Simulation summary

- hydroxylated monoclinic HfO$_2$ (-111) facet with 2.3 terminal OH and 2.3 μ-OH groups per nm², Ru atom (bonded to 8 C) of intact adsorbed RuCpEt(CO)2, 0.76 nm⁻² coverage: r2SCAN on r2SCAN+rVV10 geometries Ru Bader charge (ground state) 0.78 e, final-state Bader charge of Ru, including the core-hole charge 0.42 e, Bader electron gain ΔN of the adsorbate in response to core ionization (overestimates the transferred charge) 0.10
- one Ru adatom on free-standing monolayer h-BN with a Stone-Wales defect, adsorption from the upper side, relaxed: r2SCAN+rVV10 (remark: the atom heals the defect) Q$_B$(Ru) -0.35 e, Hirshfeld atomic spin moment, Ru 0.00 μ_B, total magnetization 0.0 μ_B, shortest ruthenium–boron distance 1.85 angstrom, shortest ruthenium–nitrogen distance 2.11 angstrom
- additional ruthenium atom in the amorphous SrTiO$_3$ matrix, in the +3 charge state, mean over the most stable site of each cell: DFT (r2SCAN) (remark: a learned potential made the glass) Q$_B$(Ru) 1.42 e, total magnetization 2 μ_B
- TaB2 [P6/mmm], Ru on B's site: DFT (r2SCAN) net Bader charge of ruthenium -1.24 e, Ru magnetic moment 0 μ_B, relaxation volume 14.8 Å^3, closest Ru-B contact 1.97 angstrom
- bare GaAs(110), Ru atom (bonded to 4 O, and to As of the surface) of intact adsorbed RuO4, coverage 0.74 per nm²: r2SCAN on r2SCAN+rVV10 geometries (remark: partly dissociated, with a bond stretched by over 18%; a bond of the surface opens) Ru Bader charge (ground state) 1.67 e
- an extra Ru atom in amorphous La2O3, charge 0, mean over cells' lowest sites: DFT (r2SCAN) (remark: a learned potential made the glass; charge or spin leaves the guest in some cells) Q$_B$(Ru) 0.25 e
- silanol-terminated SiO$_2$ (α-cristobalite, (101) face) with 4.9 single ≡Si–OH sites per nm², Ru atom (in HORu; bonded to O, and to O of the surface) of the adsorbed product of the step O-Ru(C5H5)* + H2O + H2O → O-Ru(OH)* + CpH + H2O (earlier: RuCp2 binds at O-H and loses Cp as CpH), 0.61 nm⁻² coverage: r2SCAN on r2SCAN+rVV10 geometries (remark: the product may have lower forms) Ru Bader charge (ground state) 1.17 e, ground-state local spin moment of Ru 3.29 μ_B
- (2×2)-O/Ru(0001) (0.25 ML, hcp hollow), surface Ru atom (bonded to O and 9 Ru, and to Zn of the adsorbate; 1.2 Å below the adsorbate-free surface's top heavy atom) beside intact adsorbed ZnMe2, 0.99 nm⁻² coverage: r2SCAN on r2SCAN+rVV10 geometries (remark: at best metastable, as a reacted form is lower) Ru Bader charge (ground state) 0.17 e, final-state Bader charge of Ru, including the core-hole charge -0.14 e
- orthorhombic Ni$_2$Si (dinickel silicide) [Pnma, orthorhombic], Ru$_{Si}$: DFT (r2SCAN) net Bader charge of ruthenium -0.05 e, Ru magnetic moment 1.39 μ_B, relaxation volume 5.1 Å^3, closest Ru-Ni contact 2.42 angstrom, closest Ru-Si contact 2.85 angstrom
- additional ruthenium atom in the amorphous Y$_2$O$_3$ matrix, in the +1 charge state, mean over the most stable site of each cell: DFT (r2SCAN) (remark: a learned potential made the glass) Q$_B$(Ru) 0.51 e, total magnetization 1 μ_B
- clean Al(111) surface, Ru atom (in O3Ru; bonded to 3 O, and to Al of the surface) of reacted RuO4 (split into O3Ru (on Al) and O (on Al)), 0.91 nm⁻² coverage: r2SCAN on r2SCAN+rVV10 geometries (remark: other products may be lower) Ru Bader charge (ground state) 0.58 e, final-state Bader charge of Ru, including the core-hole charge 0.38 e, Bader electron gain ΔN of the adsorbate in response to core ionization (overestimates the transferred charge) 1.05